Computed values

[r²SCAN] Na2LiAg3C6 in R32, +1.5% uniaxial strain along [11-20]: strain averaged over the two transverse directions = -0.539 %
[r²SCAN] CuAu-I ordered InGaAs₂ in #115, +3% uniaxial strain along [001]: strain averaged over the two transverse directions = -0.950 %